Computed values

- tetragonal niobium gallium silicide (Nb₄GaSi) in I422, #97: hybrid DFT (HSE06) K0 197 GPa
- Zr2Mo3N5 in P-6m2: PET-MAD-S 1.6 (machine-learned potential) K0 248 GPa
- trigonal GaB₂P₂Sb in P3m1, #156: PET-OMat-S (machine-learned potential) K0 99 GPa
- monoclinic cadmium mercury sulfide (CdHg₂S₃) in Cc, #9: PET-OMat-S (machine-learned potential) K0 50 GPa
- rhombohedral ZnB₂GeO₆ in R-3, #148: DFT-PBEsol K0 177 GPa
- monoclinic Tl₃SCl in C2/m, #12: rVV10 K0 23 GPa
- tetragonal intermetallic Ti₄IrPt in P4/mmm, #123: DFT-PBEsol K0 186 GPa
- orthorhombic ordered In₀.₂Ga₀.₈Sb₀.₆P₀.₄ in Imm2, #44: DFT-PBEsol K0 59 GPa
- triclinic hafnium zirconium carbide (Hf₃Zr₃C) in P1, #1: DFT-PBEsol K0 116 GPa
- cubic ZrHf₃CN₃ in Pm-3m, #221: PET-OMAD-S (machine-learned potential) K0 250 GPa
- monoclinic Hg₄Mg₂SeS₅ in Cm, #8: PET-OMat-S (machine-learned potential) K0 50 GPa
- rhombohedral ordered HgS₀.₄Se₀.₄Te₀.₂ in R3m, #160: PET-OMat-S+D3(BJ) (machine-learned potential) K0 47 GPa
- monoclinic ordered In₀.₂₅Ga₀.₇₅Sb₀.₂₅As₀.₇₅ in Pm, #6: DFT-PBEsol K0 58 GPa
- cubic ZnBa₂SbO₆ in Fm-3m, #225: SevenNet-0 (machine-learned potential) K0 102 GPa
- orthorhombic intermetallic Ti₂AgAu₅ in Cmmm, #65: DFT-PBEsol K0 168 GPa
- MgTaPt2 in P4/mmm: DFT (r2SCAN) K0 181 GPa
- monoclinic ordered In₀.₂₅Al₀.₂₅Ga₀.₅Sb₀.₇₅As₀.₂₅ in Pm, #6: PET-OMat-S (machine-learned potential) K0 44 GPa
- Y2In3Ga3N8 in P3m1: DFT-PBEsol K0 139 GPa
- triclinic ordered Ta₀.₇₅Nb₀.₂₅AsO in P1, #1: MACE-MPA-0 (machine-learned potential) K0 121 GPa
- Ba2CaTe3 in P-3m1: N12 K0 32 GPa
- CsRb2NbSe3Te in Cm: MACE-MPA-0 (machine-learned potential) K0 14 GPa
- LaSi2NbO8 in I-4m2: DFT-PBEsol K0 185 GPa
- orthorhombic ordered Zr₀.₅Ti₁.₅N₂O in Amm2, #38: MACE-MPA-0 (machine-learned potential) K0 143 GPa
- tetragonal intermetallic Ti₂ZnAl in I4/mmm, #139: MACE-MPA-0 (machine-learned potential) K0 122 GPa